According to rev-vdW-DF2, the reaction Ti(CH3C(CH3)O)* → Ti* + CH3C(CH3)O* on Al-terminated γ-TiAl(110) has a transition-state Ti–O bond length for the bond being broken of 3.67 angstrom, a modulus of the imaginary harmonic frequency of the transition structure on a rigid slab of 60 cm^-1, a net Bader charge of the adsorbate at the transition state of -1.02 e and a ZPE(TS) − ZPE(reactant state) of -0.03 eV.